Simulation summary

Compound  Space group  System  expt.  Theory  Remark  Result
rhombohedral Co3Mn4  R-3  -  -  r2SCAN, from the Fermi surface  -  average plasma frequency ωp 2.79 eV
Zr5Ga2C3  R-3m  (01-12) surface  -  DFT (PBEsol)  -  vacuum work function 3.41 eV
Ti3Tc2Zn  P4/mmm  -  -  DFT (r2SCAN)  -  V/N 15.1 A^3/atom
Cu2MnIn  Fm-3m  -  saturation magnetisation 0.77 T (0 K)  DFT (r2SCAN)  -  maximum atomic magnetic moment μ_max 3.98 Bohr magnetons; μ0M 0.80 T; abs(P(EF)) 23 %; min(E_non-FM) − EFM 54 meV per magnetic atom
rhombohedral Al4HgP4Se  R3m  -  -  r2SCAN+rVV10  -  mass per unit volume 3.91 g/cm³; decomposition energy ΔEd (compound minus competing phases) 33 meV atom⁻¹; E_coh per atom 3.88 eV atom⁻¹
tetragonal HgAg2SiTe4  I-42m  (001) face  -  the study of adsorption in HSE06+D4 (starting from r2SCAN+rVV10's structures)  -  E_ads(S) from HSE06+D4 0.79 eV; E_ads(O) − E_ads(S) (HSE06+D4) 0.072 eV
orthorhombic AlScY  Cmcm  (031) face  -  r2SCAN+rVV10  -  vacuum work function 3.23 eV
monoclinic nickel(III) oxide hydroxide  Cm  -  -  r2SCAN+U+rVV10  -  K0 115 GPa
triclinic MnCu8Ba15O24  P1  -  -  r2SCAN+U  -  K0 85 GPa
spinel Ni2CoO4  Fd-3m  (100) surface, slab: large  -  learned potential, on a structure that it relaxed and DFT didn't  -  MLIP adsorption energy of H (MLIP-relaxed structure, no DFT relaxation) -1.52 eV; MLIP adsorption energy of O (MLIP-relaxed structure, no DFT relaxation) 2.58 eV; hydrogen adsorption energy minus oxygen adsorption energy from a machine-learning force field (MLFF), on an MLFF-optimised structure not optimised by DFT -4.09 eV
WCd11As24  C222  (021) surface  -  r2SCAN+rVV10  perhaps lowered by a distortion  surface energy 0.66 J/m^2
orthorhombic RbGe3As3  Pnma  -  -  DFT (r2SCAN)  -  magnetic moment per atom 0.00 μB per atom
trigonal ordered In2Se0.5S2.5  P3m1  -  -  r2SCAN+rVV10  -  G 18 GPa; modulus of elasticity in tension 47 GPa
orthorhombic zinc silicon nitride  Pna2_1  -  -  derived from a search for surface states (r2SCAN)  may differ on a face or cut of like energy  surface band gap as a percentage of the bulk gap at the semi-local level 65 %
tetragonal BeCd4S5  I-4  -  -  r2SCAN+rVV10  -  magnetic moment per atom 0.00 μB per atom
tetragonal Au4Sc  I4/m  (110) face  -  DFT (r2SCAN)  -  surface energy 1.30 J/m^2
tetragonal Mg11Ba  I4_1/amd  -  -  DFT (r2SCAN)  -  G 28 GPa; modulus of elasticity in tension 65 GPa
Ba3Ga3N5  C2/c  -  -  G0W0 with spin-orbit coupling  -  theoretical bandgap 2.63 eV
Li2PtIn  F-43m  -  -  DFT (r2SCAN)  -  mass per unit volume 8.49 g/cm³; decomposition energy ΔEd (compound minus competing phases) -48 meV atom⁻¹; E_coh per atom 3.44 eV atom⁻¹; DOS at EF 0.34 per eV per atom
orthorhombic lead(II) zirconate  -  Li_Pb center  -  r2SCAN, against HSE06's band edges  -  defect acceptor level above the valence band edge 0.35 eV; energy separation between the deepest defect level and the nearest band edge 0.35 eV
MnZn  Fd-3m  (110) surface  -  DFT (r2SCAN)  -  r2SCAN energy change on adsorption of H2O without dissociation -0.46 eV
cubic C4A3  I-43m  temperature: 300, carriers: electrons, doping: 19  -  DFT (r2SCAN)  -  electron mobility μe at 300 K along the second-highest-mobility axis (AMSET) 33 cm²/(V s); polar optical phonon (POP) fraction of intrinsic electron scattering at 300 K 93 %; polar optical phonon scattering rate of electrons in the pure crystal at 300 K 103.3 per ps; AMSET carrier mobility at an n-type doping level of 10¹⁹ cm⁻³ and T = 300 K 42 cm²/(V s); σ (AMSET, ne = 10¹⁹ cm⁻³, T = 300 K) 67 S/cm; (S²σ)_max along the best-performing axis (n-type, T = 300 K, AMSET) 2.9 μW/(cm K²)
ZnInGaO4  Cmcm  (110) surface  -  DFT (r2SCAN)  -  surface energy 0.92 J/m^2
monoclinic ordered AgGaSe0.5S1.5  C2  (101) face  -  DFT (r2SCAN)  -  surface energy 0.47 J/m^2
VMo4Si3  I4/mcm  (110) surface  -  RPBE  -  RPBE molecular adsorption energy of H2 -0.29 eV
tetragonal Ga2CuAsS2  I-4m2  (100) face  -  DFT (r2SCAN)  -  r2SCAN energy change on adsorption of CH4 without dissociation -0.12 eV
tetragonal AlTa2  I4/mcm  -  -  DFT (r2SCAN)  -  magnetic moment per atom 0.00 μB per atom
monoclinic PdIr7Co24Sc16  C2/m  (10-1) face  -  DFT (r2SCAN)  -  surface energy 2.06 J/m^2
α-tetraphosphorus heptasulfide  -  -  -  derived from HSE06, and from the study of self-trapping (r2SCAN+rVV10, with the carrier's self-interaction removed), with any spin-orbit correction  -  theoretical Eg (incl. any SOC shift) − STH level depth 2.81 eV
tetragonal Nb3Sb  I-42m  -  -  DFT (r2SCAN)  -  elongation of the Wulff shape 1.1; flatness of the minimum-surface-energy crystal shape 1; fraction of the Wulff shape covered by the predominant {hkl} family 45 %; weighted surface energy γ̄ (Wulff shape) 1.52 J/m^2; nanoparticle formation energy (size 5 nm) 0.077 eV atom⁻¹; sphericity (Wulff construction) 0.93
KAu2Cd4  P42/mnm  -  -  DFT (r2SCAN)  -  G 18 GPa; modulus of elasticity in tension 47 GPa
trigonal WTiZnBa3O9  P3m1  -  -  hybrid DFT (HSE06)  -  theoretical minimum direct energy gap 4.55 eV; mass per unit volume 7.10 g/cm³; decomposition energy ΔEd (compound minus competing phases) 2 meV atom⁻¹